First-principles data

According to r²SCAN on r²SCAN+rVV10 geometries, a Cl atom (bonded to Al and 2 Ni of the surface) of reacted PCl3 (split into P (on Al and Ni) and 3 × Cl (on Al and Ni)) on clean NiAl(110) slab (coverage 1.08 × 10¹⁴ cm⁻²) (remark: other products may be lower) has a Bader atomic charge q(Cl) in the electronic ground state of -0.68 e, a net Bader charge of the core-ionized chlorine atom, core-hole charge included of -0.12 e and a ΔN_Bader of the adsorbate (core-hole state minus ground state, overestimates charge transfer) of 0.54. At the r²SCAN on r²SCAN+rVV10 geometries level, a Cl atom (in Cl2Ga; bonded to Ga) of reacted GaCl3 (split into Cl2Ga (on Ir) and Cl (on Ir)) on bare Ir(111) slab (coverage 0.98 × 10¹⁴ cm⁻²) (remark: other products may be lower) shows a Bader atomic charge q(Cl) in the electronic ground state of -0.54 e, a net Bader charge of the core-ionized chlorine atom, core-hole charge included of 0.07 e and a ΔN_Bader of the adsorbate (core-hole state minus ground state, overestimates charge transfer) of 0.71. At the r²SCAN on r²SCAN+rVV10 geometries level, a Cl atom (bonded to Sn) of intact adsorbed SnCl4 on pristine NiSi(010) in the Pnma setting with b as the smallest lattice parameter (coverage 0.89 × 10¹⁴ cm⁻²) (remark: the thin slab distorts; the surface is metastable, as it has a lower form; partly dissociated, with a bond stretched by over 18%; at best metastable, as a reacted form is lower) shows a Bader atomic charge q(Cl) in the electronic ground state of -0.55 e. According to r²SCAN on r²SCAN+rVV10 geometries, a Cl atom (in BCl2; bonded to B, and to Mo of the surface) of reacted BCl3 (split into BCl2 (on Mo and O) and Cl (on Mo)) on 0.5 ML O(3-fold hollow)/Mo(110)-(2×1) (coverage 0.89 × 10¹⁴ cm⁻²) (remark: other products may be lower) has a Bader atomic charge q(Cl) in the electronic ground state of -0.69 e, a net Bader charge of the core-ionized chlorine atom, core-hole charge included of -0.08 e and a ΔN_Bader of the adsorbate (core-hole state minus ground state, overestimates charge transfer) of 0.42. At the r²SCAN on r²SCAN+rVV10 geometries level, a Cl atom (in Cl2Hf; bonded to Hf, and to Hf of the surface) of the adsorbed product of the step O-H* + O-HfCl3* → (O)2HfCl2* + HCl (earlier: HfCl4 binds at O-H and loses Cl as HCl) on hydroxylated m-HfO2(-111) slab with 2.3 singly coordinated and 2.3 bridge-bonded OH groups per nm² of surface (coverage 0.76 × 10¹⁴ cm⁻²) (remark: the product may have lower forms) shows a Bader atomic charge q(Cl) in the electronic ground state of -0.66 e, a net Bader charge of the core-ionized chlorine atom, core-hole charge included of 0.07 e and a ΔN_Bader of the adsorbate (core-hole state minus ground state, overestimates charge transfer) of 0.22. According to r²SCAN on r²SCAN+rVV10 geometries, a Cl atom (in Cl3HTa; bonded to Ta; Cl-Ta 2.25 Å) of the adsorbed product of the step O-TaCl4* + SiH4 → O-TaHCl3* + SiH3Cl (earlier: TaCl5 binds at O-H and loses Cl as HCl) on α-cristobalite SiO2(101) with 4.9 single silanols per nm² (coverage 0.61 per nm²) (remark: the product may have lower forms) has a Bader atomic charge q(Cl) in the electronic ground state of -0.48 e, a net Bader charge of the core-ionized chlorine atom, core-hole charge included of 0.15 e and a ΔN_Bader of the adsorbate (core-hole state minus ground state, overestimates charge transfer) of 0.18. According to r²SCAN on r²SCAN+rVV10 geometries, a Cl atom (bonded to Si; one of 2 alike) of intact adsorbed SiHCl3 on Si(100)-2×1 surface saturated with H–Si–Si–NH2 dimers, all oriented the same way within a row (coverage 0.85 × 10¹⁴ cm⁻²) has a Bader atomic charge q(Cl) in the electronic ground state of -0.75 e, a net Bader charge of the core-ionized chlorine atom, core-hole charge included of 0.02 e and a ΔN_Bader of the adsorbate (core-hole state minus ground state, overestimates charge transfer) of 0.14. According to r²SCAN on r²SCAN+rVV10 geometries, a Cl atom (bonded to Si; Cl-Si 2.12 Å; one of 3 alike) of intact adsorbed Si2Cl6 on clean amorphous InGaZnO4 (coverage 0.86 × 10¹⁴ cm⁻²) (remark: one small patch, and a learned potential made the glass; at best metastable, as a reacted form is lower) has a Bader atomic charge q(Cl) in the electronic ground state of -0.73 e, a net Bader charge of the core-ionized chlorine atom, core-hole charge included of -0.01 e, a ΔN_Bader of the adsorbate (core-hole state minus ground state, overestimates charge transfer) of 0.13 and an initial-state ΔBE(Cl 2p3/2) range across like atoms (max − min) of 0.38 eV. At the r²SCAN on r²SCAN+rVV10 geometries level, a Cl atom (bonded to Al of the surface) of reacted Si2Cl6 (split into Cl5Si2 (on Al and O) and Cl (on Al)) on clean α-Al2O3(0001) (coverage 0.73 × 10¹⁴ cm⁻²) (remark: other products may be lower) shows a Bader atomic charge q(Cl) in the electronic ground state of -0.78 e, a net Bader charge of the core-ionized chlorine atom, core-hole charge included of -0.01 e and a ΔN_Bader of the adsorbate (core-hole state minus ground state, overestimates charge transfer) of 0.15. According to r²SCAN on r²SCAN+rVV10 geometries, a Cl atom (in ClMoO2; bonded to Mo, and to W of the surface) of reacted MoO2Cl2 (split into ClMoO2 (on W) and Cl (on W)) on bare W(110) slab (coverage 0.88 × 10¹⁴ cm⁻²) (remark: other products may be lower) has a Bader atomic charge q(Cl) in the electronic ground state of -0.62 e, a net Bader charge of the core-ionized chlorine atom, core-hole charge included of -0.06 e and a ΔN_Bader of the adsorbate (core-hole state minus ground state, overestimates charge transfer) of 0.64. At the r²SCAN on r²SCAN+rVV10 geometries level, a Cl atom (bonded to 3 Co of the surface; one of 2 alike) of reacted Cl2 (split into 2 × Cl (on Co)) on bare Co(0001) (coverage 1.19 per nm²) (remark: other products may be lower) shows a Bader atomic charge q(Cl) in the electronic ground state of -0.54 e, a net Bader charge of the core-ionized chlorine atom, core-hole charge included of -0.04 e and a ΔN_Bader of the adsorbate (core-hole state minus ground state, overestimates charge transfer) of 0.53. According to r²SCAN on r²SCAN+rVV10 geometries, a Cl atom (in Cl3Si; bonded to Si, and to Zr of the surface; one of 2 alike) of the adsorbed product of the step O-H* + SiCl4 → O-SiCl3* + HCl on hydroxylated m-ZrO2(-111) at a bridging OH coverage of 4.5 nm⁻² (coverage 0.75 × 10¹⁴ cm⁻²) (remark: the product may have lower forms) has a Bader atomic charge q(Cl) in the electronic ground state of -0.75 e, a net Bader charge of the core-ionized chlorine atom, core-hole charge included of -0.01 e, a ΔN_Bader of the adsorbate (core-hole state minus ground state, overestimates charge transfer) of 0.16 and an initial-state ΔBE(Cl 2p3/2) range across like atoms (max − min) of 0.10 eV. According to r²SCAN on r²SCAN+rVV10 geometries, a Cl atom (in Cl3MoO; bonded to Mo) of reacted MoOCl4 (split into Cl3MoO (on Cu) and Cl (on Cu)) on bare Cu(111) slab (coverage 1.14 × 10¹⁴ cm⁻²) (remark: other products may be lower) has a Bader atomic charge q(Cl) in the electronic ground state of -0.51 e. According to r²SCAN on r²SCAN+rVV10 geometries, a Cl atom (in Cl4Nb; bonded to Nb, and to Rh of the surface; one of 3 alike) of reacted NbCl5 (split into Cl4Nb (on Rh) and Cl (on Rh)) on bare Rh(111) (coverage 1.01 per nm²) (remark: other products may be lower) has a Bader atomic charge q(Cl) in the electronic ground state of -0.50 e, a net Bader charge of the core-ionized chlorine atom, core-hole charge included of -0.02 e, a ΔN_Bader of the adsorbate (core-hole state minus ground state, overestimates charge transfer) of 0.71 and an initial-state ΔBE(Cl 2p3/2) range across like atoms (max − min) of 0.24 eV. At the r²SCAN on r²SCAN+rVV10 geometries level, a Cl atom (in ClMoO2; bonded to Mo, and to Ru of the surface) of the adsorbed product of the step MoO2Cl2 → MoO2Cl* + Cl* on O-precovered Ru(0001) (0.25 ML, hcp sites, 2×2) (coverage 0.99 × 10¹⁴ cm⁻²) (remark: the product may have lower forms) shows a Bader atomic charge q(Cl) in the electronic ground state of -0.49 e, a net Bader charge of the core-ionized chlorine atom, core-hole charge included of 0.00 e and a ΔN_Bader of the adsorbate (core-hole state minus ground state, overestimates charge transfer) of 0.67. At the r²SCAN on r²SCAN+rVV10 geometries level, a Cl atom (in Cl3Hf; bonded to Hf; one of 3 alike) of the adsorbed product of the step S-H* + HfCl4 → S-HfCl3* + HCl on zinc-blende ZnS(110), with one H2S for each top Zn, a third of them split into SH and H (coverage 0.82 × 10¹⁴ cm⁻²) (remark: the surface is metastable, as it has a lower form; the product may have lower forms) shows a Bader atomic charge q(Cl) in the electronic ground state of -0.61 e, a net Bader charge of the core-ionized chlorine atom, core-hole charge included of 0.07 e and a ΔN_Bader of the adsorbate (core-hole state minus ground state, overestimates charge transfer) of 0.24. At the r²SCAN on r²SCAN+rVV10 geometries level, a Cl atom (bonded to Si; accepting an H bond from N; one of 2 alike) of intact adsorbed SiCl4 on NH2- and NH-covered beta-phase Si3N4(0001) (6.0 and 6.0 per nm², respectively) (coverage 0.67 × 10¹⁴ cm⁻²) shows a Bader atomic charge q(Cl) in the electronic ground state of -0.75 e, a net Bader charge of the core-ionized chlorine atom, core-hole charge included of 0.00 e, a ΔN_Bader of the adsorbate (core-hole state minus ground state, overestimates charge transfer) of 0.13 and an initial-state ΔBE(Cl 2p3/2) range across like atoms (max − min) of 0.09 eV. According to r²SCAN, a single Cl atom inserted into amorphous Ti37Al27C36 (single-cell value, site of lowest energy, neighbors Ti (2.45 Å), Ti (2.48 Å), Ti (2.57 Å)) (remark: a most stable site has a host atom moved to another place, and a lower one may have been missed; a learned potential made the glass) has a Bader charge on Cl of -0.90 e, an approximate partial atomic volume of chlorine of 17.3 Å³ and a max. host atom displacement (Al moves most) of 2.96 Å. According to r²SCAN on r²SCAN+rVV10 geometries, a Cl atom (bonded to In) of intact adsorbed InCl3 on CoSi2(111) (bare, Si-Co-Si termination) (coverage 0.91 × 10¹⁴ cm⁻²) (remark: at best metastable, as a reacted form is lower) has a Bader atomic charge q(Cl) in the electronic ground state of -0.55 e. According to r²SCAN on r²SCAN+rVV10 geometries, a Cl atom (bonded to Si) of intact adsorbed SiMeCl3 on clean RuAl(110) slab (coverage 1.00 × 10¹⁴ cm⁻²) (remark: at best metastable, as a reacted form is lower; the hole is probably overscreened in this small cell; a charge-transfer final state, so the main line may lie higher) has a net Bader charge of the core-ionized chlorine atom, core-hole charge included of -0.11 e and a ΔN_Bader of the adsorbate (core-hole state minus ground state, overestimates charge transfer) of 0.64. At the r²SCAN level, Cl on N's site at the coherent twin boundary through the cations on (111) in titanium mononitride (TiN) in Fm-3m, no. 225 shows a Bader charge of Cl at the site nearest the fault plane of -0.90 e, a shortest interatomic distance from Cl at the site adjacent to the fault plane (closest site) of 2.36 Å, a Q_Bader(Cl), far from the fault of -0.87 e, a Cl nearest-neighbour distance far from the fault plane of 2.38 Å and a ΔV_rel at a site remote from the fault plane of 11.9 Å³. According to r²SCAN, Cl in an interstitial position in titanium trialuminide (TiAl3) in I4/mmm, no. 139 (most favorable site, Cl coordination: 3 Al + 2 Ti, host Al off-lattice) has a Bader charge on Cl of -1.48 e and a Cl Bader volume of 18.2 Å³. At the r²SCAN on r²SCAN+rVV10 geometries level, a Cl atom (bonded to Al, and to Mg of the surface) of intact adsorbed AlMe2Cl on bare MgO(100) (coverage 0.71 per nm²) shows a Bader atomic charge q(Cl) in the electronic ground state of -0.86 e, a net Bader charge of the core-ionized chlorine atom, core-hole charge included of -0.04 e and a ΔN_Bader of the adsorbate (core-hole state minus ground state, overestimates charge transfer) of 0.11.